Relaxed structures from a DFT study of Ni on Al's site at the threading mixed (a+c) dislocation in AlN (P63mc)

They can include metastable forms and reference structures, such as a clean host or a free molecule. Learned potentials proposed many of the starting structures, and made any amorphous part.

The defect in the dipole's cell (Al335N336Ni, net moment 1 μB), relaxed in r2SCAN:
672
Lattice="18.421 -18.8895 1.8583 18.7425 18.8895 -2.6399 0 0 9.9566" pbc="T T T"
N 22.894 11.654 -1.544
N 16.701 11.755 -1.487
Al 27.52 7.217 -1.355
N 19.827 11.702 -1.435
N 15.281 14.527 -1.398
N 18.453 14.428 -1.27
N 21.547 14.377 -1.292
Al 25.952 9.841 -1.248
Al 13.502 9.951 -1.156
Al 24.449 7.204 -1.055
Al 26.089 4.574 -1.002
Al 15.114 7.21 -1.001
Al 16.655 9.931 -0.95
Al 22.881 9.869 -0.992
Al 24.464 12.513 -1.015
Al 15.134 12.675 -0.956
N 20.371 17.1 -0.998
N 17.281 17.165 -1.006
Al 18.262 7.22 -0.884
Al 21.374 7.204 -0.902
Al 19.788 9.899 -0.895
Al 31.305 1.378 -0.819
Al 27.848 2.027 -0.766
Al 16.837 4.519 -0.795
Al 19.961 4.522 -0.761
Al 23.045 4.521 -0.825
Al 18.296 12.608 -0.811
Al 21.404 12.57 -0.829
Al 34.46 0.993 -0.695
Al 24.825 1.85 -0.657
Al 18.678 1.822 -0.571
Al 21.76 1.822 -0.591
Al 16.939 15.344 -0.634
Al 20.057 15.286 -0.596
Al 23.588 -0.88 -0.375
Al 26.66 -0.809 -0.394
Al 18.885 18.014 -0.305
Al 33.386 3.727 -0.168
N 31.813 4.699 -0.199
Al 25.459 -3.569 -0.106
Al 9.433 0.452 -0.077
N 30.396 -4.275 -0.035
Al 6.54 0.773 0.044
Al 3.479 0.864 0.043
N 7.091 4.415 -0.023
Al 28.65 -3.467 0.102
Al 27.194 -6.247 0.185
Al 13.179 -3.684 0.244
N 8.839 7.103 0.3
Al 5.424 3.535 0.376
N 28.999 4.614 0.449
Al 30.362 -6.121 0.539
N 10.373 4.273 0.478
N 27.469 7.228 0.53
N 10.412 9.923 0.457
N 8.716 -4.677 0.642
Al 8.616 3.433 0.595
N 25.912 9.866 0.639
Al 11.772 -6.38 0.725
Al 7.197 6.208 0.695
N 11.968 7.121 0.652
N 7.177 -7.291 0.806
N 32.607 -1.55 0.843
Al 30.554 3.75 0.817
N 24.428 7.204 0.832
N 13.524 9.954 0.761
N 26.066 4.55 0.883
N 15.129 7.198 0.912
N 22.859 9.883 0.901
N 24.417 12.551 0.873
Al 10.267 -9.03 1.006
Al 10.272 -3.891 1.012
N 13.679 4.414 0.966
Al 10.365 6.126 1.04
Al 29.047 6.374 0.978
N 18.272 7.213 1.021
N 21.372 7.201 0.995
N 16.664 9.934 0.958
N 19.783 9.907 1.005
N 15.152 12.69 0.955
Al 32.208 -3.383 1.052
N 31.32 1.504 1.106
N 27.894 1.962 1.12
N 16.856 4.498 1.114
N 19.977 4.508 1.139
N 23.049 4.507 1.068
Al 27.487 8.992 1.077
N 18.285 12.625 1.092
N 21.374 12.594 1.068
Al 8.747 -6.426 1.217
N 5.816 -4.584 1.167
N 34.455 1.05 1.213
N 24.851 1.823 1.24
Al 11.942 8.978 1.193
N 29.549 -0.545 1.3
N 12.498 1.61 1.331
N 15.605 1.764 1.319
N 18.7 1.803 1.331
N 21.784 1.804 1.309
Al 25.997 6.341 1.35
N 20.011 15.319 1.305
N 16.904 15.365 1.271
Al 13.559 6.262 1.418
Al 24.417 8.979 1.391
Al 13.521 11.793 1.35
N 7.786 -1.976 1.496
N 20.528 -0.907 1.54
N 23.609 -0.901 1.526
N 26.668 -0.843 1.501
Al 12.163 3.439 1.542
Al 27.642 3.756 1.472
Al 15.079 9.029 1.456
Al 22.911 11.649 1.544
N 4.713 -1.841 1.594
N 11.314 -1.335 1.634
N 14.351 -0.996 1.64
N 17.441 -0.917 1.576
Al 34.245 -0.784 1.556
Al 16.717 6.319 1.599
Al 19.843 6.315 1.641
Al 22.936 6.306 1.562
Al 18.222 9.019 1.58
Al 21.336 8.991 1.56
Al 16.688 11.738 1.582
Al 19.826 11.69 1.644
N 18.843 18.051 1.592
N 22.317 -14.389 1.697
N 19.199 -14.337 1.703
Al 7.379 -3.758 1.73
N 22.352 -3.619 1.74
Al 31.31 -0.458 1.67
Al 15.323 3.584 1.721
Al 24.618 3.633 1.665
N 33.373 3.819 1.723
Al 15.252 14.478 1.662
N 16.144 -14.257 1.848
N 19.251 -3.612 1.762
N 25.485 -3.596 1.803
N 9.407 0.483 1.786
Al 18.452 3.617 1.782
Al 21.551 3.614 1.765
Al 18.432 14.398 1.802
Al 21.534 14.355 1.791
Al 18.816 -17.977 1.912
N 20.935 -11.685 1.863
N 24.082 -11.735 1.924
N 22.556 -9.018 1.933
N 20.947 -6.315 1.88
N 24.073 -6.321 1.918
N 16.178 -3.633 1.872
N 6.549 0.812 1.935
N 3.496 0.893 1.942
Al 23.361 0.915 1.949
Al 26.443 0.987 1.88
Al 29.489 1.324 1.874
N 17.84 -11.638 1.961
N 19.438 -8.987 1.958
N 17.851 -6.304 1.968
Al 4.386 -3.651 1.973
N 28.671 -3.481 1.999
Al 14.126 0.834 2.014
Al 17.196 0.899 1.997
Al 20.278 0.907 1.983
Al 32.997 2.041 1.958
N 16.352 -8.972 2.138
N 25.7 -9.026 2.055
N 27.223 -6.261 2.095
N 13.155 -3.759 2.111
Al 17.269 17.125 2.068
Al 20.348 17.072 2.077
Al 20.722 -15.298 2.192
N 14.784 -6.339 2.197
Al 19.021 -1.801 2.216
Al 22.105 -1.802 2.191
Al 25.196 -1.768 2.199
Al 28.286 -1.642 2.175
Al 11.167 0.521 2.176
Al 17.649 -15.254 2.257
N 14.771 -11.597 2.262
Al 15.948 -1.823 2.289
Al 9.477 -1.485 2.33
Al 6.332 -1.023 2.271
Al 3.228 -0.928 2.317
N 5.447 3.569 2.283
Al 19.374 -12.58 2.436
Al 22.475 -12.618 2.414
Al 20.821 -4.506 2.383
Al 23.941 -4.499 2.404
Al 12.895 -1.97 2.4
Al 20.989 -9.902 2.508
N 13.273 -8.972 2.471
Al 19.412 -7.196 2.528
Al 22.513 -7.211 2.496
N 30.41 -6.124 2.462
Al 17.746 -4.503 2.461
Al 27.12 -4.415 2.546
N 8.629 3.434 2.484
Al 16.321 -12.527 2.629
Al 17.908 -9.874 2.618
Al 24.11 -9.93 2.553
Al 25.653 -7.196 2.601
N 11.72 -6.346 2.604
Al 8.182 1.591 2.642
Al 5.098 1.739 2.642
Al 2.01 1.801 2.635
N 30.455 3.652 2.6
N 7.227 6.226 2.604
N 11.723 -11.593 2.716
Al 27.252 -9.944 2.748
Al 16.352 -7.198 2.701
Al 14.722 -4.55 2.663
N 10.146 -3.668 2.781
Al 31.957 4.633 2.829
Al 14.849 -9.848 2.894
N 10.211 -9 2.887
Al 28.805 -7.114 2.858
N 32.161 -3.399 2.936
N 28.997 6.314 2.867
Al 13.302 -7.209 3.027
Al 30.431 -4.287 3.049
Al 7.096 4.375 3.039
N 10.422 6.128 2.963
N 27.441 8.958 2.963
Al 13.293 -12.46 3.08
N 8.692 -6.37 3.097
Al 11.706 -4.559 3.116
N 11.978 8.966 3.11
N 25.946 6.31 3.236
Al 11.794 -9.854 3.3
N 27.57 3.692 3.346
N 13.587 6.246 3.329
N 24.379 8.962 3.28
N 13.546 11.8 3.268
N 34.22 -0.758 3.445
N 12.144 3.451 3.434
Al 8.81 7.09 3.36
N 15.096 9.026 3.367
N 22.893 11.654 3.435
Al 10.267 -7.253 3.471
N 31.307 -0.451 3.543
N 16.714 6.305 3.505
N 19.82 6.299 3.542
N 22.899 6.282 3.458
N 18.22 9.018 3.484
N 21.317 8.984 3.457
Al 10.385 9.916 3.518
N 19.827 11.702 3.544
N 16.701 11.755 3.492
N 7.281 -3.672 3.597
N 15.302 3.564 3.628
N 24.566 3.594 3.558
Al 10.423 4.3 3.565
Al 29.189 4.559 3.601
Al 27.52 7.208 3.621
N 15.282 14.526 3.58
N 29.442 1.267 3.744
N 18.421 3.592 3.686
N 21.508 3.583 3.665
Al 11.951 7.13 3.712
Al 25.952 9.84 3.731
N 18.453 14.427 3.708
N 21.547 14.377 3.687
N 18.828 -17.944 3.815
Al 8.834 -4.632 3.759
N 23.313 0.877 3.849
N 26.394 0.941 3.779
N 33.004 2.061 3.837
Al 13.502 9.951 3.822
Al 7.225 -7.27 3.903
N 4.321 -3.607 3.865
Al 32.616 -1.611 3.909
N 14.099 0.8 3.909
N 17.161 0.866 3.896
N 20.236 0.874 3.884
Al 24.448 7.204 3.924
Al 13.657 4.456 4.027
Al 26.082 4.58 3.977
Al 15.114 7.21 3.977
Al 16.654 9.931 4.028
Al 22.881 9.87 3.986
Al 24.464 12.513 3.964
Al 15.134 12.674 4.022
N 20.371 17.1 3.98
N 17.283 17.162 3.972
N 20.741 -15.271 4.095
N 18.98 -1.834 4.115
N 22.067 -1.834 4.093
N 25.164 -1.807 4.102
N 28.251 -1.704 4.071
N 11.15 0.552 4.051
Al 18.262 7.22 4.095
Al 21.374 7.204 4.077
Al 19.788 9.899 4.084
Al 21.404 12.57 4.15
N 17.66 -15.221 4.152
N 15.907 -1.862 4.186
N 9.419 -1.379 4.231
N 6.275 -0.97 4.174
N 3.176 -0.884 4.218
Al 31.31 1.373 4.187
Al 27.85 2.019 4.215
Al 16.836 4.519 4.184
Al 19.961 4.522 4.217
Al 23.043 4.521 4.154
Al 18.296 12.608 4.168
N 19.377 -12.558 4.332
N 22.489 -12.595 4.317
Al 5.83 -4.605 4.263
N 20.792 -4.527 4.283
N 23.925 -4.521 4.312
N 12.876 -2.025 4.28
Al 34.453 0.991 4.274
Al 24.828 1.849 4.318
Al 16.94 15.343 4.344
N 20.984 -9.892 4.408
N 19.388 -7.203 4.424
N 22.505 -7.217 4.4
N 17.703 -4.53 4.354
Al 29.583 -0.508 4.382
Al 12.499 1.674 4.401
Al 15.588 1.794 4.393
Al 18.678 1.822 4.407
Al 21.761 1.821 4.387
Al 20.057 15.286 4.382
Al 17.342 -17.029 4.534
N 16.311 -12.495 4.51
N 17.888 -9.864 4.51
N 24.122 -9.924 4.46
N 25.663 -7.207 4.514
N 14.66 -4.586 4.548
N 27.119 -4.449 4.463
N 8.131 1.655 4.534
N 1.968 1.841 4.535
N 5.057 1.786 4.542
N 16.309 -7.209 4.59
Al 7.733 -2.047 4.594
Al 20.507 -0.889 4.617
Al 23.588 -0.88 4.604
Al 26.661 -0.808 4.585
N 27.28 -9.953 4.665
Al 4.684 -1.873 4.67
Al 11.282 -1.216 4.728
Al 14.336 -0.954 4.716
Al 17.424 -0.894 4.653
N 31.884 4.679 4.688
Al 18.885 18.014 4.673
Al 19.239 -14.37 4.785
Al 22.339 -14.418 4.77
N 14.811 -9.851 4.778
N 28.839 -7.131 4.777
Al 19.237 -3.595 4.84
Al 22.331 -3.601 4.814
Al 33.437 3.716 4.796
Al 16.21 -14.293 4.93
N 13.264 -12.481 4.949
Al 20.951 -11.698 4.941
N 13.244 -7.237 4.911
N 30.396 -4.273 4.944
Al 25.459 -3.569 4.872
Al 9.433 0.453 4.901
Al 17.879 -11.652 5.048
Al 24.077 -11.748 4.993
Al 19.449 -8.985 5.04
Al 22.55 -9.016 5.008
Al 20.939 -6.303 4.958
Al 24.054 -6.307 4.991
N 11.621 -4.64 4.985
Al 16.176 -3.607 4.957
Al 6.54 0.774 5.023
Al 3.479 0.864 5.021
N 7.092 4.415 4.955
Al 25.68 -9.026 5.123
Al 17.856 -6.291 5.052
Al 28.648 -3.466 5.079
N 11.749 -9.885 5.182
Al 16.38 -8.971 5.227
Al 27.194 -6.247 5.163
Al 13.179 -3.685 5.223
Al 14.804 -6.321 5.291
N 8.839 7.103 5.278
Al 14.84 -11.618 5.352
N 10.209 -7.288 5.352
Al 5.426 3.535 5.354
N 10.413 9.923 5.435
Al 30.362 -6.12 5.517
N 10.373 4.272 5.457
N 29.157 4.524 5.498
N 27.491 7.201 5.501
Al 13.319 -8.987 5.566
N 8.715 -4.676 5.621
Al 8.616 3.433 5.574
N 11.969 7.121 5.631
N 25.921 9.856 5.617
Al 11.771 -6.38 5.704
Al 7.198 6.208 5.673
N 13.524 9.954 5.739
Al 11.808 -11.628 5.827
N 7.176 -7.291 5.785
N 32.61 -1.549 5.819
N 24.438 7.199 5.812
N 13.68 4.414 5.944
N 26.088 4.548 5.856
Al 29.079 6.34 5.936
N 15.129 7.198 5.89
N 16.665 9.935 5.936
N 22.862 9.881 5.879
N 24.42 12.547 5.852
N 15.152 12.69 5.933
Al 10.267 -9.03 5.987
Al 10.272 -3.89 5.992
Al 32.207 -3.386 6.027
Al 30.787 3.754 5.973
N 23.057 4.506 6.047
Al 10.366 6.126 6.019
N 18.273 7.213 5.999
N 21.376 7.2 5.973
N 19.784 9.906 5.984
N 21.376 12.593 6.046
N 5.816 -4.584 6.146
N 31.288 1.588 6.111
N 27.878 1.932 6.094
N 16.857 4.498 6.092
N 19.979 4.508 6.118
Al 27.497 8.974 6.05
N 18.285 12.625 6.071
Al 8.747 -6.426 6.196
N 34.45 1.04 6.185
N 24.85 1.822 6.216
Al 11.943 8.978 6.172
N 16.903 15.365 6.249
N 29.566 -0.574 6.257
N 12.498 1.61 6.309
N 15.605 1.763 6.297
N 18.7 1.803 6.309
N 21.783 1.804 6.287
Al 26.01 6.335 6.33
Al 13.521 11.792 6.329
N 20.011 15.318 6.283
N 17.305 -16.993 6.433
Al 27.662 3.731 6.419
Al 13.559 6.261 6.396
Al 15.079 9.029 6.434
Al 24.421 8.976 6.369
N 7.785 -1.975 6.475
N 20.528 -0.906 6.519
N 23.611 -0.901 6.505
N 26.674 -0.846 6.484
Al 34.249 -0.789 6.536
Al 12.163 3.439 6.521
Al 22.941 6.305 6.54
Al 21.338 8.99 6.538
Al 22.913 11.647 6.522
N 4.713 -1.841 6.572
N 11.313 -1.335 6.613
N 14.35 -0.997 6.619
N 17.441 -0.917 6.554
Al 24.63 3.633 6.642
N 33.407 3.785 6.638
Al 16.718 6.319 6.577
Al 19.845 6.315 6.62
Al 18.223 9.019 6.559
Al 16.689 11.738 6.56
Al 19.827 11.69 6.622
Al 15.251 14.479 6.641
N 18.844 18.051 6.571
N 22.32 -14.389 6.675
N 19.208 -14.337 6.681
Al 7.379 -3.757 6.709
N 19.251 -3.612 6.74
N 22.352 -3.619 6.719
Al 31.316 -0.483 6.661
Al 15.324 3.584 6.699
Al 21.555 3.614 6.743
N 16.173 -14.251 6.807
N 20.939 -11.684 6.841
N 25.485 -3.598 6.78
N 9.407 0.484 6.764
Al 29.447 1.249 6.816
Al 18.454 3.617 6.76
Al 18.432 14.398 6.781
Al 21.535 14.354 6.769
Al 18.815 -17.978 6.891
N 24.083 -11.735 6.903
N 17.848 -11.636 6.939
N 19.44 -8.986 6.937
N 22.556 -9.018 6.911
N 17.851 -6.304 6.946
N 20.948 -6.315 6.858
N 24.073 -6.322 6.896
N 16.178 -3.633 6.851
N 6.549 0.813 6.913
N 3.495 0.893 6.921
Al 23.359 0.917 6.927
Al 26.43 0.982 6.867
N 25.7 -9.026 7.034
Al 4.385 -3.651 6.951
N 28.67 -3.485 6.977
Al 14.126 0.833 6.992
Al 17.196 0.899 6.975
Al 20.278 0.908 6.961
Al 33.02 2.046 6.957
Al 17.269 17.125 7.047
N 16.353 -8.973 7.116
N 27.222 -6.263 7.073
N 13.154 -3.761 7.09
Al 20.349 17.072 7.056
Al 17.661 -15.253 7.237
Al 20.726 -15.299 7.171
N 14.785 -11.6 7.231
N 14.784 -6.341 7.175
Al 19.021 -1.801 7.194
Al 22.106 -1.801 7.169
Al 25.197 -1.771 7.178
Al 28.29 -1.651 7.16
Al 6.332 -1.023 7.25
Al 11.168 0.521 7.154
Al 15.947 -1.824 7.268
Al 9.476 -1.482 7.308
Al 3.228 -0.928 7.295
N 5.447 3.57 7.262
Al 19.38 -12.579 7.414
Al 22.477 -12.618 7.392
N 13.276 -8.976 7.449
N 30.41 -6.125 7.44
Al 17.746 -4.503 7.439
Al 20.821 -4.506 7.361
Al 23.941 -4.5 7.383
Al 12.895 -1.971 7.379
Al 20.99 -9.901 7.486
Al 24.11 -9.93 7.531
Al 19.412 -7.196 7.506
Al 22.513 -7.211 7.474
Al 27.119 -4.418 7.525
N 8.629 3.434 7.463
Al 16.332 -12.529 7.604
Al 17.91 -9.874 7.596
Al 25.653 -7.196 7.579
N 11.721 -6.35 7.583
Al 14.722 -4.551 7.641
Al 8.182 1.592 7.621
Al 5.098 1.74 7.62
Al 2.009 1.801 7.613
N 7.227 6.226 7.583
N 11.754 -11.612 7.7
Al 27.252 -9.944 7.726
Al 16.352 -7.199 7.679
Al 28.805 -7.115 7.836
N 10.147 -3.671 7.761
N 30.544 3.642 7.831
N 28.992 6.333 7.815
Al 14.852 -9.854 7.871
N 10.22 -9.011 7.866
N 32.159 -3.398 7.912
Ni 32.063 4.653 7.906
N 10.422 6.128 7.941
N 27.44 8.959 7.937
Al 13.331 -12.509 8.045
Al 13.303 -7.213 8.006
Al 30.432 -4.289 8.028
Al 7.095 4.375 8.018
N 8.695 -6.375 8.075
Al 11.707 -4.562 8.095
N 11.978 8.966 8.089
N 25.952 6.307 8.218
N 13.546 11.799 8.246
Al 11.805 -9.869 8.281
N 27.562 3.677 8.28
N 13.587 6.246 8.307
Al 8.81 7.09 8.339
N 15.097 9.026 8.345
N 24.38 8.961 8.258
Al 10.27 -7.261 8.449
N 34.22 -0.756 8.425
N 12.144 3.451 8.413
N 22.9 6.282 8.435
N 21.317 8.984 8.435
N 31.302 -0.454 8.517
N 24.568 3.594 8.536
Al 10.423 4.3 8.543
N 16.714 6.305 8.483
N 19.821 6.299 8.52
N 18.22 9.018 8.463
Al 10.385 9.916 8.497
N 7.282 -3.674 8.575
N 15.303 3.564 8.606
N 21.509 3.583 8.642
Al 29.128 4.62 8.561
Al 8.835 -4.636 8.737
N 29.425 1.255 8.692
N 18.421 3.592 8.664
Al 11.951 7.13 8.691
N 18.826 -17.944 8.794
N 4.322 -3.608 8.843
N 23.312 0.878 8.828
N 26.391 0.942 8.766
N 33.015 2.061 8.831
Al 7.228 -7.276 8.88
Al 32.617 -1.608 8.896
N 14.1 0.8 8.888
N 17.161 0.866 8.874
N 20.235 0.874 8.862
N 11.15 0.552 9.03
Al 13.657 4.455 9.005
N 20.74 -15.271 9.074
N 17.656 -15.219 9.134
N 18.98 -1.834 9.093
N 22.067 -1.834 9.071
N 25.164 -1.808 9.079
N 28.256 -1.705 9.054
Al 5.831 -4.607 9.241
N 15.907 -1.862 9.164
N 9.419 -1.379 9.209
N 6.276 -0.971 9.152
N 3.176 -0.884 9.196
N 19.379 -12.558 9.31
N 22.489 -12.595 9.295
N 17.704 -4.529 9.332
N 20.792 -4.527 9.261
N 23.925 -4.521 9.29
N 12.877 -2.024 9.258
N 20.985 -9.892 9.386
N 24.122 -9.924 9.439
N 19.388 -7.203 9.403
N 22.505 -7.217 9.379
N 27.118 -4.45 9.441
Al 29.576 -0.499 9.384
Al 12.499 1.674 9.379
Al 15.588 1.794 9.371
Al 17.339 -17.028 9.51
N 16.315 -12.499 9.491
N 17.89 -9.864 9.488
N 25.664 -7.207 9.492
N 14.66 -4.586 9.526
N 8.131 1.655 9.512
N 1.969 1.841 9.513
N 5.058 1.786 9.52
N 27.28 -9.953 9.643
N 16.311 -7.207 9.568
Al 7.734 -2.049 9.572
Al 4.684 -1.874 9.649
Al 17.424 -0.893 9.631
Al 20.507 -0.888 9.595
Al 22.338 -14.418 9.749
Al 11.282 -1.216 9.706
Al 14.337 -0.954 9.694
Al 19.235 -14.369 9.764
N 14.817 -9.845 9.757
N 28.839 -7.131 9.755
Al 19.237 -3.594 9.818
Al 22.331 -3.6 9.792
Al 16.19 -14.295 9.917
N 13.281 -12.448 9.916
Al 20.951 -11.698 9.919
N 13.246 -7.237 9.89
Al 20.94 -6.303 9.936
Al 16.177 -3.607 9.935
Al 17.881 -11.653 10.026
Al 24.078 -11.748 9.972
Al 19.45 -8.985 10.018
Al 22.55 -9.016 9.986
Al 17.857 -6.29 10.03
Al 24.054 -6.307 9.969
N 11.623 -4.64 9.963
Al 25.68 -9.026 10.101
N 11.75 -9.884 10.161
Al 16.384 -8.967 10.205
Al 14.851 -11.61 10.332
N 10.21 -7.288 10.329
Al 14.805 -6.32 10.269
Al 13.32 -8.987 10.543
Al 11.813 -11.636 10.795
N 17.306 -16.994 11.409
